- α-quartz SiO2 (P3221), P on Si's site next to P on Si's site, charge +1, spin 1/2, about C1 symmetry, nucleus: O with 1 P at 1.57 Å and 1 Si at 1.65 Å, 1.57 Å from the atom with the most spin: HSE06 (remark: this charge is never the stable one) oxygen-17 hyperfine interaction tensor eigenvalue closest to zero -22.3 MHz, ¹⁷O A-tensor eigenvalue of intermediate magnitude -22.8 MHz, ¹⁷O principal hyperfine coupling constant (largest in magnitude) -44.5 MHz, core-polarization contribution to the ¹⁷O isotropic hyperfine coupling constant 5.05 MHz
- monoclinic hafnium oxide (P21/c), Co replacing Hf, charge -1, spin 2, about C1 symmetry, nucleus: O with 1 Co at 1.92 Å and 2 Hf at 2.04 to 2.12 Å, 1.92 Å from the atom with the most spin: HSE06 oxygen-17 hyperfine interaction tensor eigenvalue closest to zero -12.7 MHz, ¹⁷O A-tensor eigenvalue of intermediate magnitude -17.0 MHz, ¹⁷O principal hyperfine coupling constant (largest in magnitude) -28.6 MHz, core-polarization contribution to the ¹⁷O isotropic hyperfine coupling constant 6.40 MHz
- α-alumina (R-3c), Cu replacing Al, charge 0, spin 1, about C3 symmetry, nucleus: O with 3 Al at 1.86 to 1.97 Å and 1 Cu at 2.00 Å, 2.0 Å from the atom with the most spin, mean of 3 alike: HSE06 oxygen-17 hyperfine interaction tensor eigenvalue closest to zero -11.4 MHz, ¹⁷O A-tensor eigenvalue of intermediate magnitude -11.5 MHz, ¹⁷O principal hyperfine coupling constant (largest in magnitude) -51.9 MHz, core-polarization contribution to the ¹⁷O isotropic hyperfine coupling constant 10.5 MHz